MACE-MPA-0 (machine-learned potential) run on hexagonal Mg2Ni, (10-10) plane strained biaxially by +0.75% finished: elastic strain energy = 0.716 meV/atom, mean in-plane normal stress in the tension-positive convention = 0.875 GPa
PBE run on ordered Sn0.8Ge0.2S0.2Te0.8 in R3m, (11-20) plane strained biaxially by +3% finished: elastic strain energy = 8.809 meV/atom, mean in-plane normal stress in the tension-positive convention = 1.482 GPa
PET-OMat-S (machine-learned potential) run on NiPd4Si8Ti3 in Pm, -1% [100] uniaxial strain finished: elastic strain energy = 0.536 meV/atom, σ_uniaxial (tensile > 0) = -1.191 GPa
PET-OMAD-S (machine-learned potential) run on HfSiO4 in P-6m2, -3% biaxial strain in the (0001) plane finished: elastic strain energy = 16.79 meV/atom, mean in-plane normal stress in the tension-positive convention = -3.860 GPa
PET-MAD-S 1.6 (machine-learned potential) run on In4N5Y in I4/m, (001) plane strained biaxially by +0.75% finished: elastic strain energy = 1.286 meV/atom, mean in-plane normal stress in the tension-positive convention = 2.095 GPa
PET-MAD-S 1.6 (machine-learned potential) run on ordered Ge0.5Sn0.5O2 in P21/c, (001) plane strained biaxially by -0.8% finished: elastic strain energy = 1.586 meV/atom, mean in-plane normal stress in the tension-positive convention = -3.035 GPa
PBE+D3(BJ) run on In3GaSe2S2 in P3m1, -4.5% biaxial strain in the (0001) plane, other dimensions held finished: elastic strain energy = 36.90 meV/atom, mean in-plane normal stress in the tension-positive convention = -5.348 GPa
PET-MAD-S 1.6 (machine-learned potential) run on PbGe3Si2N8 in Pm, -3.6% uniaxial strain along [010], other dimensions held finished: elastic strain energy = 21.04 meV/atom, σ_uniaxial (tensile > 0) = -15.62 GPa
PBE run on CN4Si2 in Aea2, (001) plane strained biaxially by +2% finished: elastic strain energy = 13.56 meV/atom, mean in-plane normal stress in the tension-positive convention = 8.001 GPa
PET-OMAD-S (machine-learned potential) run on Pb2ZrSnO6 in Pmm2, +3.6% biaxial strain in the (010) plane, other dimensions held finished: elastic strain energy = 29.14 meV/atom, mean in-plane normal stress in the tension-positive convention = 8.174 GPa
PET-OMat-S (machine-learned potential) run on CaTi4S8 in R-3m, -2% uniaxial strain along [11-20] finished: elastic strain energy = 2.882 meV/atom, σ_uniaxial (tensile > 0) = -2.214 GPa
LDA run on CuPt-ordered InAs0.5Sb0.5, +1.6% (11-20) biaxial strain, out-of-plane dimension fixed finished: elastic strain energy = 5.868 meV/atom, mean in-plane normal stress in the tension-positive convention = 1.828 GPa
LDA run on zinc silicon nitride in P3m1, +3.6% (0001) biaxial strain, out-of-plane dimension fixed finished: elastic strain energy = 35.38 meV/atom, mean in-plane normal stress in the tension-positive convention = 14.31 GPa
WC run on N2SSeSn in I-4m2, -1% [110] uniaxial strain finished: elastic strain energy = 0.384 meV/atom, σ_uniaxial (tensile > 0) = -1.004 GPa
LDA run on SiPBr in Ima2, +3% uniaxial strain along [001], other dimensions held (remark: doubtful: it relaxed to a cell whose proportions differ from the given one's by over 8%) finished: elastic strain energy = 1.750 meV/atom, σ_uniaxial (tensile > 0) = 0.705 GPa
PET-OMat-S (machine-learned potential) run on ordered Cd0.5Hg0.5S0.75Se0.25 in P3m1, (10-10) plane strained biaxially by +2% finished: elastic strain energy = 4.817 meV/atom, mean in-plane normal stress in the tension-positive convention = 1.394 GPa
PET-MAD-S 1.6 (machine-learned potential) run on BiSbS3, sheet, +6% biaxial strain in its plane finished: elastic strain energy = 48.45 meV/atom, mean in-plane stress (σxx + σyy)/2 (negative in compression) = 4.354 N/m
MACE-MPA-0 (machine-learned potential) run on Ga3AlO6 in R3, -3% biaxial strain in the (0001) plane finished: elastic strain energy = 26.67 meV/atom, mean in-plane normal stress in the tension-positive convention = -15.36 GPa
MACE-MPA-0 (machine-learned potential) run on molybdenum(IV) telluride, 2D slab, isotropic in-plane strain of -1.5% finished: elastic strain energy = 4.889 meV/atom, mean in-plane stress (σxx + σyy)/2 (negative in compression) = -1.474 N/m
MACE-MPA-0 (machine-learned potential) run on C36 NbCo2 in P63/mmc, +0.8% uniaxial strain along [1-100] finished: elastic strain energy = 0.492 meV/atom, σ_uniaxial (tensile > 0) = 1.532 GPa
SevenNet-l3i5 (machine-learned potential) run on Al2GaO6Y in R32, (0001) plane strained biaxially by +3% finished: elastic strain energy = 21.97 meV/atom, mean in-plane normal stress in the tension-positive convention = 10.65 GPa
PET-OMAD-S (machine-learned potential) run on N6W5Zr in P-31m, -1% [1-100] uniaxial strain finished: elastic strain energy = 1.312 meV/atom, σ_uniaxial (tensile > 0) = -4.238 GPa
PET-MAD-S 1.6 (machine-learned potential) run on Cs2Ge3O9Ti in P63/m, (0001) plane strained biaxially by +1.5% finished: elastic strain energy = 2.668 meV/atom, mean in-plane normal stress in the tension-positive convention = 1.752 GPa
PET-OMAD-S (machine-learned potential) run on cubic Laves phase Al2Sc, +0.75% [111] uniaxial strain finished: elastic strain energy = 0.399 meV/atom, σ_uniaxial (tensile > 0) = 0.970 GPa
PET-OMat-S (machine-learned potential) run on BrNZn2, 2D slab, isotropic in-plane strain of +1% finished: elastic strain energy = 1.954 meV/atom, mean in-plane stress (σxx + σyy)/2 (negative in compression) = 1.132 N/m
PBE run on ordered CoGe0.25Si0.75 in R3, (0001) plane strained biaxially by -0.75% finished: elastic strain energy = 1.601 meV/atom, mean in-plane normal stress in the tension-positive convention = -2.923 GPa
GFN1-xTB (tight binding) run on ordered Sn0.5Ge0.5 in P-6m2, (11-20) plane strained biaxially by +2% finished: elastic strain energy = 7.594 meV/atom, mean in-plane normal stress in the tension-positive convention = 2.112 GPa
SevenNet-l3i5 (machine-learned potential) run on MnNi3O4 in P2/m, -1% biaxial strain in the (001) plane finished: elastic strain energy = 2.096 meV/atom, mean in-plane normal stress in the tension-positive convention = -3.456 GPa
PET-OMat-S (machine-learned potential) run on MnP-type nickel monosilicide in Pnma, +1% [001] uniaxial strain (remark: doubtful: it relaxed to a cell whose proportions differ from the given one's by over 8%) finished: elastic strain energy = 0.432 meV/atom, σ_uniaxial (tensile > 0) = 1.119 GPa
PBE run on S2Se2SnZr in C2, +1.5% [010] uniaxial strain finished: elastic strain energy = 0.254 meV/atom, σ_uniaxial (tensile > 0) = 0.140 GPa
PET-OMAD-S (machine-learned potential) run on MgZn2O3 in Cm, -1.5% biaxial strain in the (001) plane finished: elastic strain energy = 2.810 meV/atom, mean in-plane normal stress in the tension-positive convention = -2.570 GPa
PBEsol run on cristobalite-type boron orthophosphate in I-4, (001) plane strained biaxially by +1.5% finished: elastic strain energy = 1.066 meV/atom, mean in-plane normal stress in the tension-positive convention = 1.229 GPa